Simulation summary

Formula, Symmetry, Functional, Result
Sr3Pt3Sn, Cmcm, r2SCAN, quadrupole asymmetry parameter for tin 0.18
Li3AgNp2Se6, C2/m, r2SCAN, Ag 4d electron count per atom (filled states) 9.9; occupied Ag 4d band center relative to the valence band maximum -3.13 eV; Np 6d electron count per atom (filled states) 2.3; Np 5f electron count per atom (filled states) 4.0; occupied Np 5f band center relative to the valence band maximum -1.04 eV; Se 4p electron count per atom (filled states) 4.7
CaCuPtO4, C2/c, r2SCAN, net spin moment 0.00 μB/atom
Na2HgIn2Cl6, C2/m, r2SCAN+rVV10, mercury electric field gradient (Vzz) -4.35 ×10²¹ V/m²; quadrupole asymmetry parameter for mercury 0.86